PBE gives full-Heusler VMn2Al(110) (t_film = 4.1 Å) (remark: doubtful) an electronic DOS in a window of about ±0.2 eV centered on the Fermi energy of 0.831 states/eV per atom, a spin polarisation of the electronic states near the Fermi level of -41.22 % and a highest spin moment of any atom of 2.465 μB.

PBE gives half-Heusler LiZnAs (space group F-43m) a unit-cell parameter a of 5.972 Å, a ρ of 4.592 g/cm³, a mean NN distance of 2.586 Å and an As–neighbour distance averaged over the 8 closest atoms of 2.586 Å. Experimentally, it has a = 5.924 Å (fluorite) and a density of 4.58 g/cm³ (zincblende).

r2SCAN predicts that the neutral Li interstitial in Y2O3 (space group #167) (30-atom host supercell, Y-rich regime) has an E_form of 2.05 eV.

SevenNet-0 (machine-learned potential) gives Zr3Mn8Al (space group #156) an atomic volume of 13.9 Å^3/atom.

WC predicts that GeSnC2(11-20) (space group #160) (t_film = 3.4 Å) has a vacuum work function of 4.12 eV.

PBE0@PBE predicts that the (0001) surface of GaAlO3 (space group R-3) (17.9 Å film) has an electron affinity (EA) of 2.13 eV.

PBE+D3(BJ) gives a two-dimensional crystal of 1T-Nb2CS2 (space group #164) (3 layers thick) a mean NN distance of 2.327 Å, a distance between the outermost atomic planes of 22.60 Å and a mean layer spacing of 8.469 Å.

r2SCAN gives Y2TaNbO8 (space group #5) a low-frequency dielectric constant of 19.2.

LDA gives Pd7Se2(010) (space group #14) (t_film = 5.3 Å) (remark: doubtful: it includes the strain energy of another functional's geometry) a surface formation energy of 1.34 J m⁻².

MACE-MPA-0 (machine-learned potential) predicts that K3Ag6Nb2PS12 (space group #23) has an atomic volume of 25.1 Å^3/atom.

HSE06@PBE gives α-CsHF2 (space group I4/mcm) a calculated band gap Eg of 8.76 eV.

PBEsol predicts that thortveitite-type Sc2Si2O7(110) (t_film = 5.1 Å) has a calculated Eg (direct) of 3.728 eV.

LDA gives a neutral Ba vacancy in Ba2HfNbO6 (space group P4/mmm) (30-atom cell, from the pure elements) (remark: doubtful: it includes the strain energy of another functional's geometry) an E_form of 4.21 eV.

HSE03 predicts that a neutral Nb-on-La antisite in Ba2LaNbO6 (space group #12) (calculated in a cell of 40 atoms) (remark: doubtful: the moment doesn't fit the electron count, so bands are partly filled on this k-mesh) has a calculated largest spacing between adjacent energy levels near the Fermi level of 2.601 eV, a calculated occupied-unoccupied gap of 0.000 eV, a total spin magnetic moment of the cell of 1.5 μB and a highest spin moment of any atom of 0.472 μB.

PBEsol gives Ag substituting for Pt (site 3 of 4) in Pt4GeSi3 (space group Pm) (1 in 16) a substitution energy E_sub of 1.89 eV.

PBEsol predicts that the (11-20) surface of ZrTiN2 (space group P-6m2) (7.6 Å film) has a surface formation energy of 2.80 J m⁻².